DFT results

compound	symmetry	functional	C44 [GPa]	ν_VRH
hexagonal BaPdO3	No. 186	BLYP	9.88	0.330